Calculated properties

V3AlN (space group Cmcm, No. 63)
functional: DFT (r2SCAN)
ΔEf: -0.73 eV atom⁻¹

Au3Cu3Ga (space group P63/m, No. 176)
functional: vdW-DF-cx
remark: doubtful: it includes the strain energy of another functional's geometry
ΔEf: -0.06 eV atom⁻¹

BaCa (space group P4/nmm, No. 129)
functional: DFT (r2SCAN)
ΔEf: 0.03 eV atom⁻¹

CaAgF4 (space group I41/a, No. 88)
functional: DFT (r2SCAN)
ΔEf: -2.69 eV atom⁻¹

SrIn2N2 (space group P63/mmc, No. 194)
functional: DFT (PBEsol)
ΔEf: -0.38 eV atom⁻¹

CoNi (space group R-3m, No. 166)
functional: DFT (r2SCAN)
ΔEf: 0.00 eV atom⁻¹

NbVO5 (space group Pnma)
functional: hybrid DFT (HSE06)
ΔEf: -2.62 eV atom⁻¹

HfNbWC3 (space group P3m1, No. 156)
functional: hybrid DFT (HSE06)
remark: doubtful: it includes the strain energy of another functional's geometry
ΔEf: -0.53 eV atom⁻¹

MoCo3Ge4 (space group R3)
functional: rMS-RPBEl
remark: doubtful: it includes the strain energy of another functional's geometry
ΔEf: -0.16 eV atom⁻¹

MnFeIr4Ga8 (space group C2/m, No. 12)
functional: DFT (r2SCAN)
ΔEf: -0.44 eV atom⁻¹

Mg2ZrRh (space group P4mm)
functional: PET-MAD-S 1.6 (machine-learned potential)
remark: doubtful: it relaxed to a cell whose proportions differ from the given one's by over 8%
ΔEf: -0.39 eV atom⁻¹

TlCuS (space group P4/nmm), sheet, 1 layer
functional: rVV10
ΔEf: -0.21 eV atom⁻¹